Calculated properties

At the ωB97M-V//ωB97X-D3(BJ) level, gaseous SnCl2(NH2) (name: amidodichlorotin) shows a change in the cation's energy on relaxing from the neutral's geometry of -0.93 eV and a change in the anion's energy on relaxing from the neutral's geometry of -0.81 eV.
According to ωB97M-V//ωB97X-D3(BJ), gaseous WSCl2 (name: dichlorosulfidotungsten) (remark: a ground state's spin is unsure) has a change in the cation's energy on relaxing from the neutral's geometry of -0.27 eV and a change in the anion's energy on relaxing from the neutral's geometry of -0.04 eV.
At the ωB97M-V//ωB97X-D3(BJ) level, gaseous Si(CH2tBu)Cl3 (name: trichloro(neopentyl)silane) shows a change in the cation's energy on relaxing from the neutral's geometry of -0.79 eV.
At the ωB97M-V//ωB97X-D3(BJ) level, gaseous Ba(OH) (name: hydroxobarium) shows a change in the cation's energy on relaxing from the neutral's geometry of -0.04 eV and a change in the anion's energy on relaxing from the neutral's geometry of -0.02 eV.
According to ωB97M-V//ωB97X-D3(BJ), gaseous Ru(MeCp) (name: (methylcyclopentadienyl)ruthenium) has a change in the cation's energy on relaxing from the neutral's geometry of -0.11 eV.
At the ωB97M-V//ωB97X-D3(BJ) level, gaseous InMe2(OSiH3) (name: dimethyl(siloxo)indium) shows a change in the cation's energy on relaxing from the neutral's geometry of -0.87 eV.
At the ωB97M-V//ωB97X-D3(BJ) level, gaseous SnH2(vinyl) (name: dihydrido(vinyl)tin) shows a change in the cation's energy on relaxing from the neutral's geometry of -0.81 eV and a change in the anion's energy on relaxing from the neutral's geometry of -0.59 eV.
At the ωB97M-V//ωB97X-D3(BJ) level, gaseous [CuF]2 (name: copper monofluoride dimer) shows a change in the cation's energy on relaxing from the neutral's geometry of -0.94 eV and a change in the anion's energy on relaxing from the neutral's geometry of -0.16 eV.
At the ωB97M-V//ωB97X-D3(BJ) level, gaseous CdCl2 (name: cadmium dichloride) shows a change in the cation's energy on relaxing from the neutral's geometry of -0.12 eV and a change in the anion's energy on relaxing from the neutral's geometry of -0.99 eV.
At the ωB97M-V//ωB97X-D3(BJ) level, gaseous CaCl (name: calcium monochloride) shows a change in the cation's energy on relaxing from the neutral's geometry of -0.05 eV and a change in the anion's energy on relaxing from the neutral's geometry of -0.06 eV.
According to ωB97M-V//ωB97X-D3(BJ), gaseous SrCl (name: strontium monochloride) has a change in the cation's energy on relaxing from the neutral's geometry of -0.04 eV and a change in the anion's energy on relaxing from the neutral's geometry of -0.06 eV.
At the ωB97M-V//ωB97X-D3(BJ) level, gaseous Ga(C5Me5)Me2 (name: dimethyl(pentamethylcyclopentadienyl)gallium) shows a change in the cation's energy on relaxing from the neutral's geometry (the cation is rearranged) of -0.51 eV.
At the ωB97M-V//ωB97X-D3(BJ) level, gaseous SiF(NH3) (name: amminefluorosilicon) shows a change in the cation's energy on relaxing from the neutral's geometry of -0.13 eV.
At the ωB97M-V//ωB97X-D3(BJ) level, gaseous Si(GeH3)Cl3 (name: trichloro(germyl)silane) shows a change in the cation's energy on relaxing from the neutral's geometry of -0.87 eV.
According to ωB97M-V//ωB97X-D3(BJ), gaseous GaCl(NH2) (name: amidochlorogallium) has a change in the cation's energy on relaxing from the neutral's geometry of -1.33 eV and a change in the anion's energy on relaxing from the neutral's geometry of -0.59 eV.
According to ωB97M-V//ωB97X-D3(BJ), gaseous GaF(NH2) (name: amidofluorogallium) has a change in the cation's energy on relaxing from the neutral's geometry of -1.30 eV and a change in the anion's energy on relaxing from the neutral's geometry of -0.43 eV.